Computed values

Crystal; Space group; Theory; Remark; Highest-frequency Γ mode without LO–TO splitting [cm⁻¹]
SnZr3S2Se6; Pm, no. 6; PET-MAD-S 1.6+D3(BJ) (machine-learned potential); without LO-TO splitting; 317
GeSc2S4; I-4m2; PET-OMat-S (machine-learned potential); without LO-TO splitting; 309
barium copper molybdenum selenide Ba2CuMoSe6; I4/m, no. 87; PET-OMat-S (machine-learned potential); without LO-TO splitting; 200
calcium barium tin oxide CaBaSn2O6; P4/mmm, no. 123; rigid-ion Morse (force field); without LO-TO splitting; 790